DFT results

SiHI adsorbed on Ni-terminated δ-Ni2Si(100) (axes b < a < c) was studied in RPBE//rev-vdW-DF2 (remark: the same calculation in rev-vdW-DF2 missed its lab check), where its E_form (ref. SiH4(g), HI(g), H2(g)) equals -1.70 eV.
Within ωB97M-V//PBE0-D3(BJ), the gas-phase reaction WF6(NHMe2) → WF6 + HNMe2 (remark: this method missed its lab check) is found to have a bond dissociation enthalpy (BDE) at 298 K of 67.0 kJ/mol, a ΔG_rxn at 298 K and 1 bar of 15 kJ/mol, a ΔG_rxn at 500 K and 1 bar of -22 kJ/mol and a ΔG_rxn at 700 K and 1 bar of -57 kJ/mol.